First-principles data

[PBEsol] Fe2Pt2PdMn2Ni (space group C2/m): longitudinal acoustic velocity (polycrystalline average) = 4.799 km/s, transverse elastic wave velocity in the polycrystal = 2.593 km/s, θD^el = 365.9 K
[PBEsol] SnHg5S3TeSe2 (space group Cm): formation energy = -0.16 eV atom⁻¹
[HSEsol] Ti3Br2Cl4 (space group P3m1), using the Zr3Br2Cl4 cell parameters: calculated E_gap = 0.54 eV
[rSCAN] HfTiGe2O8 (space group I-4), -1.6% biaxial strain parallel to (001): strain energy = 8.967 meV atom⁻¹, average in-plane stress (tensile positive) = -8.862 GPa